| compound | symmetry | observed | functional | calculated energy band gap [eV] |
|---|---|---|---|---|
| KBaRuH7 | P-421m | - | HSE06 hybrid DFT | 3.83 |
| Rb2LuInBr6 | Pc | - | DD-r2SCANH with spin-orbit coupling | 5.47 |
| Th₂Te | P4/nmm | - | r2SCAN+rVV10 | 0.00 |
| K2S3 | Cmc21 | - | HSEsol | 2.35 |
| K2CuNbS4 | Fddd | - | HSE06 hybrid DFT | 3.01 |
| Pt₂CoFe | I4/mmm | - | r2SCAN+rVV10 | 0.00 |
| MoO₅P | P4/n | - | r2SCAN+rVV10 | 1.32 |
| A15 PtMo₃ | - | band gap 0 eV (A15, a metal, no gap) | r2SCAN meta-GGA | 0.00 |
| LaI2 | P-3m1 | LaI2 (I4/mmm): band gap 0 eV (metallic, no gap) | vdW-DF-cx | 0.00 |
| Nb₃B₂C | Cmmm | - | r2SCAN meta-GGA | 0.00 |
| NaU2Cl6 | P-3 | - | r2SCAN meta-GGA | 0.00 |
| CuLu₂NaS₄ | C2/m | - | HSE06 hybrid DFT | 0.85 |